Calculated properties

PBEsol predicts that alpha-V2O5 in Pmmn (-3.6% biaxial strain in the (001) plane, other dimensions held) (remark: doubtful) has a direction-averaged hole mass m_h (harmonic mean) of 2.082 m_e.

PBEsol predicts that Au3KS2 in C2/m, no. 12 (remark: doubtful) has a direction-averaged hole mass m_h (harmonic mean) of 1.764 m_e.

r²SCAN+D3(BJ) predicts that AgGeLiS3 in P21, no. 4 has a direction-averaged hole mass m_h (harmonic mean) of 1.627 m_e.

PBEsol predicts that InAlPAs in Pm (+3% uniaxial strain along [010], other dimensions held) has a direction-averaged hole mass m_h (harmonic mean) of 0.182 m_e, an energy relative to the unstrained structure of 7.644 meV per atom and a uniaxial normal stress (compression negative) of 3.480 GPa.

PBE predicts that GeSi4 in R3m, no. 160 (+1.5% biaxial strain in the (0001) plane, other dimensions held) has a direction-averaged hole mass m_h (harmonic mean) of 0.201 m_e.

r2SCAN gives O7Y2Zr2 in Fd-3m, no. 227 (remark: doubtful) a direction-averaged hole mass m_h (harmonic mean) of 1.254 m_e.

PBEsol gives In3N5Y2 in I4/mmm, no. 139 a direction-averaged hole mass m_h (harmonic mean) of 0.620 m_e.

GLLB-SC predicts that CFKO3Sr in P-6m2, no. 187 (-1% biaxial strain in the (0001) plane) (remark: doubtful) has a direction-averaged hole mass m_h (harmonic mean) of 2.783 m_e.

LDA predicts that MoSeTe in P63mc, no. 186 has a direction-averaged hole mass m_h (harmonic mean) of 1.052 m_e, a G_Hill of 36.27 GPa, an E_VRH of 87.64 GPa, an elastic stiffness coefficient c11 of 163.3 GPa and an elastic stiffness coefficient c12 of 39.92 GPa.

r2SCAN gives HfO8Si2Zr in P2, no. 3 (remark: doubtful) a direction-averaged hole mass m_h (harmonic mean) of 2.474 m_e.

r2SCAN gives Ba3Ti2SnO9 in Cmmm (remark: doubtful) a direction-averaged hole mass m_h (harmonic mean) of 1.242 m_e.

r2SCAN gives In2AlP2As in P3m1 a direction-averaged hole mass m_h (harmonic mean) of 0.203 m_e, a G_Hill of 36.75 GPa, an E_VRH of 93.88 GPa, an elastic stiffness coefficient c11 of 125.0 GPa and an elastic stiffness coefficient c12 of 45.07 GPa.

PBEsol predicts that CdCu3O8SiSn in R3m, no. 160 (remark: doubtful: the gap is so narrow that the bands may be inverted) has a direction-averaged hole mass m_h (harmonic mean) of 1.881 m_e.

PBEsol gives Ge3Hf3N8 in P-6 (-1% biaxial strain in the (0001) plane) a direction-averaged hole mass m_h (harmonic mean) of 1.287 m_e.

PBE predicts that O6Si2Sn in C222, no. 21 (remark: doubtful) has a direction-averaged hole mass m_h (harmonic mean) of 2.027 m_e.

MS2 predicts that LaTaO4 in P21/c has a direction-averaged hole mass m_h (harmonic mean) of 2.111 m_e.

LDA predicts that Ba2O6TiZr in Fm-3m, no. 225 (-0.5% uniaxial strain along [110]) (remark: doubtful) has a direction-averaged hole mass m_h (harmonic mean) of 1.158 m_e.

PBEsol gives BaCaOS in Cmcm, no. 63 (remark: doubtful) a direction-averaged hole mass m_h (harmonic mean) of 0.825 m_e.

PBE predicts that HfWO5 in I4mm (at 3 GPa) (remark: doubtful) has a direction-averaged hole mass m_h (harmonic mean) of 1.617 m_e.

LDA predicts that α-Ga2O3 in R-3c (-1% uniaxial strain along [0001]) has a direction-averaged hole mass m_h (harmonic mean) of 1.401 m_e, an energy relative to the unstrained structure of 0.865 meV per atom and a uniaxial normal stress (compression negative) of -2.913 GPa.

r2SCAN gives InN3ScY in I4mm, no. 107 a direction-averaged hole mass m_h (harmonic mean) of 0.405 m_e.

PBE gives InO3Sc in P63/mmc, no. 194 (remark: doubtful) a direction-averaged hole mass m_h (harmonic mean) of 0.713 m_e.

PBEsol predicts that CdPbS2 in P3m1, no. 156 (at 3 GPa) (remark: doubtful) has a direction-averaged hole mass m_h (harmonic mean) of 0.600 m_e.

PW91 predicts that InN2Sc in R-3m, no. 166 has a direction-averaged hole mass m_h (harmonic mean) of 0.421 m_e.